First-principles data

Within r²SCAN, InNbS2 in P-6m2 is found to have an atomic volume of 20.2 Å³ per atom.